DFT results

At the r2SCAN+rVV10 level, monoclinic Na₂PmAcSe₄ [P2/m] shows an average volume per atom of 28.3 Å³ per atom.